Simulation summary

interstitial C near SiO₂ on the (0001) and (000-1) faces of 4H-SiC, 2.2 Å deep in a-SiO₂ on C-face 4H-SiC (0001̄), interface 2, bonded to 2 O and 1 Si in charge state +2, to 1 O and 2 Si in charge state -2 by HSE06 (remark: one site in one model; one charge is only metastable; this method missed its lab check) → ε(-1/-2) − E_VBM, 4H-SiC 4.14 eV, EC − E(-1/-2) for 4H-SiC -1.01 eV, -1/-2 CTL referenced to the VBM of amorphous SiO₂ 6.41 eV, (-1/-2) charge transition level below the CBM of amorphous SiO₂ 1.06 eV